Simulation summary

Within PBEsol, Ba3In4Ge2 (space group C2/m) is found to have an electronic density of states near the Fermi level (within about 0.4 eV) of 0.351 states/eV per atom.
Within AM05, a neutral lead monovacancy in Rh3InPbS2 (space group R-3m) (28-atom simulation cell) is found to have an electronic density of states near the Fermi level (within about 0.4 eV) of 0.493 states/eV per atom.
Tin substituting for aluminum in Ni5Al (space group P-62m) (on 1 of 6 sublattice sites) was studied in OFR2, where its electronic density of states near the Fermi level (within about 0.4 eV) equals 1.354 states/eV per atom, its spin polarization near E_F equals -23.38 %, its net spin magnetic moment per cell equals 6.03 μB and its max. atomic spin moment m_s equals 0.255 μB.
LaRh3Ga2 (space group P6/mmm) was studied in optB88-vdW, where its electronic density of states near the Fermi level (within about 0.4 eV) equals 0.491 states/eV per atom.
Lanthanum substituting for barium (18-fold site) in Ba3Ga5 (space group P63/mmc) (on 1 of 12 sublattice sites) was studied in rMS-RPBEl, where its electronic density of states near the Fermi level (within about 0.4 eV) equals 0.447 states/eV per atom.
Within r2SCAN, a neutral titanium monovacancy in ZrTiPd (space group P4/mmm) (54-atom simulation cell) is found to have an electronic density of states near the Fermi level (within about 0.4 eV) of 0.797 states/eV per atom.
Within PBEsol, Pt3Cu2 (space group R-3m) is found to have an electronic density of states near the Fermi level (within about 0.4 eV) of 0.835 states/eV per atom.
TiCoAl2 (space group P4/mmm) was studied in PBEsol, where its electronic density of states near the Fermi level (within about 0.4 eV) equals 0.753 states/eV per atom.
Within MS2, nitrogen substituting for carbon in Mo4InGeC2 (space group P-6m2) (on 1 of 8 sublattice sites) is found to have an electronic density of states near the Fermi level (within about 0.4 eV) of 0.593 states/eV per atom.
Within r²SCAN+SOC, RuAgSn4 (space group Fmmm) is found to have an electronic density of states near the Fermi level (within about 0.4 eV) of 0.356 states/eV per atom.
Within SCAN+rVV10, Al substituting for Ti in TiSi2 (space group P3212) (1 in 9) (remark: doubtful: the average over energy may be far from the value at the Fermi level itself, and can even change the other way) is found to have an electronic density of states near the Fermi level (within about 0.4 eV) of 0.375 states/eV per atom.
Ba15YAu4Ga4 (space group I4mm) was studied in SOGGA, where its electronic density of states near the Fermi level (within about 0.4 eV) equals 0.970 states/eV per atom.
Carbon substituting for nitrogen in marcasite-type RuN2 (12.5% C doping) was studied in LDA, where its electronic density of states near the Fermi level (within about 0.4 eV) equals 0.415 states/eV per atom.
Within optPBE-vdW, AlB3PSb3 (space group Pm) is found to have an electronic density of states near the Fermi level (within about 0.4 eV) of 0.198 states/eV per atom.
Within r²SCAN+SOC, TaW3S5Te3 (space group Pm) is found to have an electronic density of states near the Fermi level (within about 0.4 eV) of 0.332 states/eV per atom.
RbAmCO5 (space group P63/mmc) was studied in r2SCAN (remark: doubtful), where its electronic density of states near the Fermi level (within about 0.4 eV) equals 0.334 states/eV per atom and its spin polarization near E_F equals 100 %.